Simulation summary

## ZnAl₂S₄ in I4̄
DD-r²SCANH with spin-orbit coupling results
computed bandgap: 4.98 eV
observed: ZnAl2S4 (layered hexagonal): band gap = 4.36 eV

## Nb₂Te in P4/nmm
r²SCAN+rVV10 results
computed bandgap: 0.00 eV